Simulation summary

formula  space group  case  method  maximum dynamically screened moment of a d shell in the paramagnetic state [Bohr magnetons]  largest instantaneous d-electron local moment [Bohr magnetons]  quasiparticle mass enhancement 1/Z
A15 V₃Ga  Pm3̄n  (001) biaxial strain, ε = +3%  PBEsol+DMFT  0.420  1.930  1.410